Computed values

Formula; Space group; Method; Im ε_inter at ħω = 0.5 eV; Im ε_inter at ħω = 0.75 eV; Im ε_inter at ħω = 1 eV; Im ε_inter at ħω = 1.25 eV; Im ε_inter at ħω = 1.5 eV; Im ε_inter at ħω = 2 eV
orthorhombic Dy1 Ni4 Si1; Cmmm, No. 65; r2SCAN meta-GGA; 96; 64; 42; 34; 25; 17